Calculated properties

- a free-standing (001) film of 6 cation layers cut from monoclinic (P21/c) Hf0.5Zr0.5O2, Hf and Zr in alternate planes, 2×1 cell, bare, doped with 1 Mg for Hf and 1 O vacancy per 53 Å² cell, dopants in the second cation layer at the face with the lower vacuum level before doping: r2SCAN on r2SCAN+rVV10 geometries (remark: the same calculation in r2SCAN+rVV10 missed its lab check) dopant segregation energy referenced to the mid-film site, negative when segregation is favored -0.485 eV per Mg
- clean MgO(100), C atom (in a molecule with no bond to the surface; bonded to 3 H and C; one of 2 alike) of intact adsorbed Ru(EtCp)2, surface coverage 0.71 nm⁻²: PBEsol ΔSCF on r2SCAN+rVV10 geometries (remark: not checked against measurements) core-level C 1s binding-energy shift (relative to C bonded to 3 H and C in gaseous Ru(EtCp)2) -0.83 eV
- gaseous CoF(iPr-amd), name: (N,N'-diisopropylacetamidinato)fluorocobalt: ωB97M-V without VV10//ωB97X-D3(BJ) electric dipole moment 5.73 D
- hydroxylated α-cristobalite SiO2(101) with 4.9 single silanols per nm², reaction O-Co(C5H5)* + NH3 → O-Co(NH2)* + CpH (co-reactant's ligand exchange; following O-H* + CoCp2 → O-Co(C5H5)* + CpH; the grafted Co is bonded to one O and one OH of the surface), lateral cell area of 1.63 nm²: r2SCAN+rVV10 (remark: not checked against measurements; its electronic state is in doubt; the reference surface isn't in its lowest form) E_ads of the unreacted molecule (negative = bound) -1.42 eV, energy change on going from the separated reactants to the separated products 1.14 eV, ΔE_rxn from the separated reactants to the separated products, at the most favourable site found 0.68 eV, reaction energy from separated reactants to adsorbed products, before desorption -0.10 eV